Calculated properties

* brownmillerite Ca<sub>2</sub>Al<sub>2</sub>O<sub>5</sub>, Zr<sub>Ca</sub>, 1 in 8: r2SCAN+D3(BJ)-ATM substitution energy 3.43 eV
* Pb<sub>4</sub>Sn<sub>3</sub>S<sub>5</sub>Se<sub>2</sub> (Cm), Sb<sub>Sn</sub> (site 1 of 3), 1 in 9: HSE06 hybrid DFT (remark: doubtful: it includes the strain energy of another functional's geometry) substitution energy 0.97 eV
* Fr<sub>3</sub>HCl<sub>2</sub> (P-3m1), Cs<sub>Fr</sub> (next to 3 Cl and 3 H), 1 in 12: HSE06 hybrid DFT (remark: doubtful: it includes the strain energy of another functional's geometry) substitution energy -0.16 eV
* Ni<sub>2</sub>SiO<sub>4</sub> spinel, Nb<sub>Ni</sub>, 1 in 8: DFT (PBEsol) substitution energy -2.42 eV
* MoN (P63/mmc), Pt substituting for Mo (site 2 of 2), 1 in 16: HSE06 hybrid DFT (remark: doubtful) substitution energy 4.78 eV
* ZrTi<sub>2</sub>SnS<sub>8</sub> (P2/m), Ga<sub>Sn</sub>, 1 in 4: HSE06+D3(BJ) (remark: doubtful: it includes the strain energy of another functional's geometry) substitution energy 0.51 eV
* Y<sub>2</sub>Ir<sub>4</sub>NiGa<sub>3</sub> (C222), Al<sub>Ga</sub> (4-fold site), 1 in 9: r2SCAN meta-GGA substitution energy -0.49 eV
* Cu<sub>2</sub>CdGeSe<sub>2</sub>Te<sub>2</sub> (Fmm2), Br<sub>Te</sub>, 1 in 8: r2SCAN+SOC (remark: doubtful: it includes the strain energy of another functional's geometry) substitution energy -0.06 eV
* NbPt5Pd2 (I4/mmm), Mo substituting for Nb, 1 in 5: r2SCAN-L substitution energy 1.87 eV
* Ti2AlN (P63/mmc), Sb substituting for Ti, 1 in 16: optB86b-vdW (remark: doubtful: it includes the strain energy of another functional's geometry) substitution energy 4.54 eV
* In<sub>2</sub>Ga<sub>2</sub>N<sub>3</sub>As (R3m), Pb<sub>In</sub> (4-fold site), 1 in 8: r2SCAN+SOC (remark: doubtful: it includes the strain energy of another functional's geometry) substitution energy 2.40 eV
* NiAs-type AlAs, Co<sub>Al</sub>, 1 in 18: HSE06 hybrid DFT (remark: doubtful: it includes the strain energy of another functional's geometry) substitution energy 0.96 eV
* Ca<sub>2</sub>AgZn<sub>3</sub>Sn<sub>4</sub> (C222), Pb<sub>Sn</sub> (site 2 of 3), 1 in 12: SevenNet-l3i5 (machine-learned potential) substitution energy 0.31 eV
* HfCo<sub>4</sub>As<sub>2</sub> (P4<sub>2</sub>/mnm), Si<sub>As</sub>, 1 in 8: MACE-MPA-0 (machine-learned potential) substitution energy -0.78 eV
* MgZnSe<sub>2</sub> (Pmc2<sub>1</sub>), Cl<sub>Se</sub> (site 2 of 2), 1 in 16: r2SCAN+D3(BJ) substitution energy 1.33 eV
* Ag<sub>5</sub>CuAl<sub>4</sub> (Pm), Zn<sub>Ag</sub> (site 4 of 5), 1 in 20: DFT (PBEsol) substitution energy 0.17 eV
* Al6C3N2 (R-3m), Br substituting for C (4-fold site), 1 in 9: TM substitution energy 2.51 eV
* Ta3Zn2N (P4132), Zr substituting for Ta, 1 in 12: r2SCAN meta-GGA substitution energy -0.23 eV
* FeAl<sub>6</sub> (Cmcm), Ni<sub>Fe</sub>, 1 in 4: r2SCAN meta-GGA substitution energy -0.09 eV
* Co<sub>2</sub>NiAg (P4/mmm), Zn<sub>Ni</sub>, 1 in 8: vdW-DF2 (remark: doubtful: it includes the strain energy of another functional's geometry) substitution energy -0.24 eV
* Pb<sub>2</sub>SeS (P4/nmm), Sb<sub>Pb</sub> (next to 1 S and 5 Se), 1 in 16: MACE-MPA-0 (machine-learned potential) substitution energy 0.98 eV
* K<sub>2</sub>ZnGe<sub>2</sub>O<sub>6</sub> (C222<sub>1</sub>), Hg<sub>Zn</sub>, 1 in 4: HSE06 hybrid DFT substitution energy 3.04 eV
* InGa<sub>5</sub>N<sub>2</sub>As<sub>4</sub> (Pm), Sb<sub>As</sub> (site 3 of 4), 1 in 8: BEEF-vdW (remark: doubtful: it includes the strain energy of another functional's geometry) substitution energy 0.73 eV
* Ca<sub>2</sub>MgCu<sub>2</sub> (P-3m1), Cd<sub>Mg</sub>, 1 in 6: r2SCAN+rVV10 substitution energy -0.09 eV
* Hf<sub>10</sub>In<sub>3</sub>Sb<sub>3</sub> (P-62m), Zn<sub>In</sub>, 1 in 6: SCAN+rVV10 (remark: doubtful: it includes the strain energy of another functional's geometry) substitution energy 0.11 eV
* OsCl<sub>4</sub> (Cmmm), Bi<sub>Os</sub>, 1 in 6: DFT-LDA (remark: doubtful: it includes the strain energy of another functional's geometry) substitution energy -1.58 eV
* ferroelectric LiNbO3 (R3c), Rh substituting for Nb, 1 in 8: DFT (PBEsol) substitution energy 8.44 eV
* CsCl-type RhIn (Pm-3m), Ta<sub>Rh</sub>, 1 in 16: HSE06 hybrid DFT substitution energy 3.15 eV
* W<sub>2</sub>Ru<sub>3</sub>Ir<sub>3</sub> (P-6m2), Mo<sub>W</sub> (site 1 of 2), 1 in 6: HSE06 hybrid DFT substitution energy 0.14 eV
* La<sub>3</sub>BiO (R-3m), F<sub>O</sub>, 1 in 7: SevenNet-l3i5 (machine-learned potential) substitution energy 0.62 eV
* ZnAl<sub>2</sub>O<sub>4</sub> spinel, As<sub>Zn</sub>, 1 in 4: HSE06 hybrid DFT substitution energy 5.38 eV
* La<sub>2</sub>Cu<sub>2</sub>O<sub>5</sub> (Pbam), Ta<sub>Cu</sub>, 1 in 8: SevenNet-0 (machine-learned potential) substitution energy -5.56 eV